DFT results

Task: estimate the DFT-PBEsol result for ordered In<sub>0.5</sub>Ga<sub>0.5</sub>Se in Pmn2<sub>1</sub>, orthorhombic.
Answer: formation energy -0.46 eV per atom

Task: estimate the revTPSS result for WIrO4 in P-421m (remark: doubtful: it includes the strain energy of another functional's geometry).
Answer: formation energy -1.21 eV per atom

Task: estimate the DFT-PBEsol result for beta-NiGa.
Answer: bulk modulus 177 GPa

Task: estimate the DFT-PBE result for cubic calcium zirconium trioxide in Pm-3m, cubic.
Answer: calculated band gap 3.36 eV

Task: estimate the vdW-DF result for VAsCl in Amm2, orthorhombic.
Answer: calculated band gap 0.00 eV

Task: estimate the DFT-PBE result for InGa3As2Sb2 in Cmm2 (+1% biaxial strain in the (001) plane).
Answer: lattice constant a 8.681 Å, lattice constant b 8.723 Å, lattice constant c 6.049 Å, density 5.201 g/cm³, mean distance to the nearest neighbour 2.605 Å and shortest distance from In to its first shell of neighbours 2.684 Å

Task: estimate the DFT-PBE result for K<sub>2</sub>TaNbO<sub>6</sub> in Fm-3m, cubic ((001)-plane biaxial strain: -2.4%).
Answer: density 5.937 g/cm³, mean distance to the nearest neighbour 2.136 Å, shortest distance from K to its first shell of neighbours 2.777 Å, longest distance from K to its first shell of neighbours 2.825 Å and strain normal to the (001) plane 0.959 %

Q: What does DFT (LDA) give for ordered Sc<sub>0.5</sub>In<sub>0.5</sub>N in P3m1, trigonal ((0001)-plane biaxial strain: +3.6%) (remark: doubtful: it relaxed to a cell whose proportions differ from the given one's by over 8%)?
A: The volume is 13.2 Å³ per atom.